Calculated properties

GaAl4As5 (space group I-4) / AM05 (remark: doubtful) / m$_{e}$*: 0.32 m0
CsRb$_{2}$RhF$_{6}$ (space group No. 148) / PBEsol (remark: doubtful) / m$_{e}$*: 2.99 m0